First-principles data

| Compound | Space group | Method | Result |
|---|---|---|---|
| Ti$_2$Rh$_3$Zn | P$\bar{3}$m1 | r2SCAN | states at the Fermi level per eV per atom of its element (Ti 3d) 1.23; states at the Fermi level per eV per atom of its element (Rh 4d) 0.66; states at the Fermi level per eV per atom of its element (Zn 3d) 0.008 |
| K$_2$Sc$_2$ZrTe$_6$ | C2/m | r2SCAN+rVV10 | nearest neighbours (Zr–Te) 2.91 Å; nearest neighbours (Sc–Te) 2.93 Å; nearest neighbours (K–Te) 3.46 Å |
| LuPSe$_4$ | P$\bar{1}$ | r2SCAN+rVV10 | electron mass within layers 0.53 m_e; electron density of states mass 1.2 m_e; effective density of conduction states at 300 K 3.3e+19 per cm³; distance to the next conduction band 0.66 eV; hole mass 1.4 m_e; hole mass within layers 1.3 m_e |
| K2Ni(C4O2S2)2·2H2O | P21/c | r2SCAN+rVV10 | energy above hull 288 meV/atom; cohesive energy 4.90 eV/atom; density 2.13 g/cm³ |